chlorine-assisted abstraction SiH4* + Cl* → SiH3* + HCl* on Ir(111) precovered with 7.8 Cl per nm², supercell area of 1.03 nm² | harmonic transition-state theory on r2SCAN+rVV10//rev-vdW-DF2 (remark: the same calculation in rev-vdW-DF2 missed its lab check on clean surfaces' barriers; a pose with a barely broken bond is lower; an adsorbed state may be short-lived; only a state on top of the layer, and a chemisorbed one may have been missed; it may split as it lands; the search may have missed a lower arrangement of the layer; only an estimate, as no saddle converged) | log10 of the forward rate constant in s⁻¹ (200 °C, per site at unit coverages) 13.0 | log10 of the forward rate constant in s⁻¹ (300 °C, per site at unit coverages) 13.1 | log10 of the forward rate constant in s⁻¹ (400 °C, per site at unit coverages) 13.1
the reaction N2H4* → NH2NH* + H* on Rh(211) precovered with 1.7 acac per nm², 1.78 nm² cell, acac: acetylacetonate | harmonic transition-state theory on r2SCAN+rVV10//rev-vdW-DF2 (remark: the same calculation in rev-vdW-DF2 missed its lab check on clean surfaces' barriers; the slab's lower magnetic state isn't used) | log10 of the forward rate constant in s⁻¹ (200 °C) 6.2 | log10 of the forward rate constant in s⁻¹ (300 °C) 7.5 | log10 of the forward rate constant in s⁻¹ (400 °C) 8.4 | log10 of the backward rate constant in s⁻¹ (300 °C, per site at unit coverages) 4.4
the reaction Ru(Me-amd)2(CO)2* → Ru(Me-amd)(CO)2* + Me-amd* on Ru(10-15) precovered with 23.6 B per nm², 1.69 nm² cell, Me-amd: N,N'-dimethylacetamidinate | harmonic transition-state theory on rev-vdW-DF2 (remark: this method missed its lab check on clean surfaces' barriers; the search may have missed a lower arrangement of the layer; the barrier may be too low, as DFT didn't follow the whole path) | log10 of the forward rate constant in s⁻¹ (200 °C) -1.0 | log10 of the forward rate constant in s⁻¹ (300 °C) 1.4 | log10 of the forward rate constant in s⁻¹ (400 °C) 3.2 | log10 of the backward rate constant in s⁻¹ (300 °C, per site at unit coverages) -33.3 | log10 of the reaction probability per collision from the gas (300 °C) 0.0